Computed values

- A15 Ta3Au (space group Pm-3n, No. 223), Pt_{Ta}, 1 of 24 replaced: HSE substitution energy E_sub -1.08 eV
- ZrPd4Al3 (space group R-3m, No. 166): PET-OMat-S (machine-learned potential) polycrystalline shear modulus in the Voigt-Reuss-Hill approximation 40.36 GPa, VRH Young's modulus 110.3 GPa, elastic modulus C11 218.6 GPa, elastic modulus C12 105.4 GPa, elastic modulus C13 118.8 GPa, elastic modulus C33 146.1 GPa
- Sr2CuO3 (space group Immm, No. 71), Se_{O} (next to 2 Cu), 1 of 15 replaced: GGA-PBEsol average DOS within approximately ±0.4 eV of the Fermi level 0.134 states/eV per atom
- SrScIn (space group P4/nmm, No. 129): PET-OMAD-S (machine-learned potential) lowest Γ-point phonon frequency excluding acoustic modes (imaginary reported as negative) 79.12 cm⁻¹